DFT results

1. Ir₄RuFe (Cmc2₁, orthorhombic): r²SCAN density of states at the Fermi level 0.86 per eV per atom
2. CuCoMg₄La₂ (Amm2, orthorhombic): r²SCAN density of states at the Fermi level 0.52 per eV per atom
3. Sc6GeSb2Te3 (C2/m): r²SCAN density of states at the Fermi level 0.41 per eV per atom
4. Sr2Pt4SnGe3 (P-4m2): r²SCAN density of states at the Fermi level 0.41 per eV per atom